DFT results

According to r2SCAN+rVV10, tetragonal (P42/nmc) HfO2 with Sr on 3.12% of the cation sites and compensating vacancies on 1.56% of the O sites (stress-free, one quasi-random Hf31SrO63 cell) (remark: the tetragonal cell is distorted, and is tetragonal only on average; the atoms moved further after the cell was relaxed, which leaves some stress) has an effective coordination number of Sr of 7.6, a mean bond length of Sr of 2.524 Å, an effective coordination number of Hf of 6.6, a mean bond length of Hf of 2.129 Å, an effective coordination number of O of 3.3 and a mean bond length of O of 2.133 Å.

According to r2SCAN+rVV10, Hf₀.₅Zr₀.₅O₂ in the tetragonal P42/nmc structure with Sr replacing 3.12% of the cations, charge-balanced by vacancies on 1.56% of the O sites (Zr₁₆Hf₁₅SrO₆₃ SQS supercell, one configuration, matched to the polar phase's (111) plane at +3% biaxial strain, own lowest-energy orientation) (remark: the tetragonal cell is distorted, and is tetragonal only on average) has an effective coordination number of Sr of 7.0, a mean bond length of Sr of 2.493 Å, an effective coordination number of Hf of 6.4, a mean bond length of Hf of 2.127 Å, an effective coordination number of Zr of 6.4 and a mean bond length of Zr of 2.143 Å.

At the r2SCAN+rVV10 level, polar orthorhombic ZrO₂ (space group 29) with cation-site Sr at 3.12% and compensating O vacancies on 1.56% of the O sublattice ((001) layer biaxially strained by +2%, one Zr₃₁SrO₆₃ quasirandom cell, no configurational averaging) shows an effective coordination number of Sr of 6.4, a mean bond length of Sr of 2.464 Å, an effective coordination number of Zr of 6.5, a mean bond length of Zr of 2.153 Å, an effective coordination number of O of 3.3 and a mean bond length of O of 2.155 Å.

At the r2SCAN+rVV10 level, polar orthorhombic (Pca21) HfO2 with Sr on 3.12% of the cation sites and compensating vacancies on 1.56% of the O sites (clamped to the polar phase's (001) plane at -1% biaxial strain, in its own lowest orientation, one quasi-random Hf31SrO63 cell) shows an effective coordination number of Sr of 6.2, a mean bond length of Sr of 2.425 Å, an effective coordination number of Hf of 6.7, a mean bond length of Hf of 2.121 Å, an effective coordination number of O of 3.4 and a mean bond length of O of 2.121 Å.